Calculated properties

amorphous In-Ga-Zn oxide (In:Ga:Zn = 2:3:1), O atom (bonded to 3 Ga; 2.54 Å from the defect) at interstitial H (charge +1; as a hydroxyl; nearest metals Ga at 2.4 Å, Ga at 2.5 Å, In at 2.7 Å, Ga at 2.9 Å and Ga at 3.0 Å); r²SCAN (remark: such values missed their lab check; a learned potential made the glass; the sign means little, as η is near 1); ¹⁷O quadrupolar coupling constant C_Q: 4.12 MHz; electric field gradient asymmetry parameter: 0.90
a-GaZnO (Ga:Zn = 2:1), O atom (bonded to 2 Ga and 1 Zn; 3.79 Å from the defect) at interstitial H (charge -1; as a hydroxyl; nearest metals Ga at 2.4 Å, Ga at 2.6 Å, Ga at 2.9 Å, Zn at 3.0 Å and Ga at 3.1 Å); LAK on r²SCAN geometries (remark: such values missed their lab check; a learned potential made the glass; metals trap two of the electrons); ¹⁷O quadrupolar coupling constant C_Q: 4.94 MHz
a-GaZnO (Ga:Zn = 5:1), O atom (bonded to 3 Ga at 1.86 to 1.98 Å), undefected host, quenched structure no. 4; HSE06 on r²SCAN geometries (remark: such values missed their lab check; a learned potential made the glass); ¹⁷O quadrupolar coupling constant C_Q: 6.28 MHz
amorphous In-Ga oxide (In:Ga = 1:5), O atom (bonded to 3 Ga; 2.64 Å from the defect) at interstitial H (charge +1; as a hydroxyl; nearest metals Ga at 2.5 Å, Ga at 2.6 Å, In at 2.7 Å, Ga at 3.2 Å and Ga at 3.4 Å); HSE06 on r²SCAN geometries (remark: such values missed their lab check; a learned potential made the glass; includes a lasting rearrangement of the glass); ¹⁷O quadrupolar coupling constant C_Q: 7.13 MHz
amorphous In-Ga oxide (In:Ga = 3:1), O atom (bonded to 2 In and 1 Ga at 1.85 to 2.13 Å) (the higher in coupling of 2 such), defect-free, quenched sample 6; HSE06 on r²SCAN geometries (remark: such values missed their lab check; a learned potential made the glass); ¹⁷O quadrupolar coupling constant C_Q: 5.50 MHz
a-In–Ga–Zn–O with cation ratio In:Ga:Zn = 1:3:6, O atom (bonded to 1 In, 1 Ga and 2 Zn; 2.56 Å from the defect) at an O vacancy with one H 2.9 Å away (charge -1; as H on metal; the missing O was bonded to 1 Ga and 2 Zn; the metals nearest to the vacant site are Ga at 1.5 Å, Zn at 1.7 Å, Zn at 1.8 Å, Zn at 2.7 Å and Ga at 3.3 Å); LAK on r²SCAN geometries (remark: such values missed their lab check; a learned potential made the glass; metals trap two of the electrons, and in HSE06 such forms are almost never as stable as charge +1); ¹⁷O quadrupolar coupling constant C_Q: -2.45 MHz
a-InZnO (In:Zn = 1:2), O atom (bonded to 4 Zn; 3.82 Å from the defect) at an O vacancy with one H 2.5 Å away (charge -1; as H on metal; the missing O was bonded to 1 In and 3 Zn; the metals nearest to the vacant site are In at 1.6 Å, Zn at 1.8 Å, Zn at 1.8 Å, Zn at 2.1 Å and In at 3.4 Å); r²SCAN (remark: such values missed their lab check; a learned potential made the glass; it may ionize in a larger cell; metals trap two of the electrons, and in HSE06 such forms are almost never as stable as charge +1); ¹⁷O quadrupolar coupling constant C_Q: 2.74 MHz; electric field gradient asymmetry parameter: 0.78
a-GaZnO (Ga:Zn = 1:2), O atom (bonded to 4 Zn at 1.91 to 2.05 Å), undefected host, quenched structure no. 3; r²SCAN (remark: such values missed their lab check; a learned potential made the glass); ¹⁷O quadrupolar coupling constant C_Q: -1.69 MHz; electric field gradient asymmetry parameter: 0.69
a-In–Ga–Zn–O with cation ratio In:Ga:Zn = 3:2:1, O atom (bonded to 2 In and 1 Ga at 1.83 to 2.28 Å), undefected host, quenched structure no. 7; r²SCAN (remark: such values missed their lab check; a learned potential made the glass); ¹⁷O quadrupolar coupling constant C_Q: -3.71 MHz; electric field gradient asymmetry parameter: 0.67
amorphous In-Ga oxide (In:Ga = 2:1), O atom (bonded to 3 In and 1 Ga; 2.38 Å from the defect) at an O vacancy holding one H (charge +1; as H on metal; the missing O was bonded to 2 In and 1 Ga; nearest metals Ga at 2.0 Å, In at 2.1 Å, In at 2.2 Å, In at 3.4 Å and In at 3.6 Å); r²SCAN (remark: such values missed their lab check; a learned potential made the glass; includes a lasting rearrangement of the glass); ¹⁷O quadrupolar coupling constant C_Q: 1.93 MHz; electric field gradient asymmetry parameter: 0.68
amorphous InGaZnO4 (cooled at 3 K/ps), O atom (bonded to 1 In and 2 Ga at 1.86 to 2.16 Å), defect-free, quenched sample 6; HSE06 on r²SCAN geometries (remark: such values missed their lab check; a learned potential made the glass); ¹⁷O quadrupolar coupling constant C_Q: 5.79 MHz
a-InGaO (In:Ga = 1:2), O atom (bonded to 3 Ga; 2.28 Å from the defect) at an O vacancy holding two H (charge 0; as two H on metals; the missing O was bonded to 3 Ga; nearest metals Ga at 1.9 Å, Ga at 2.3 Å, Ga at 2.7 Å, Ga at 3.0 Å and Ga at 3.3 Å); r²SCAN (remark: such values missed their lab check; a learned potential made the glass; includes a lasting rearrangement of the glass); ¹⁷O quadrupolar coupling constant C_Q: 5.61 MHz; electric field gradient asymmetry parameter: 0.46